Formula  Space group  Method  Spin splitting of the valence band [meV]  Valence-band spin-splitting strength αv [eV Å]  Conduction band spin-splitting energy [meV]  Coefficient α of the linear-in-k spin splitting in the conduction band [eV Å]
monoclinic CaMgCl4 (calcium magnesium chloride)  P2/m  r²SCAN with spin–orbit coupling  0.00  0.00  0.00  0.00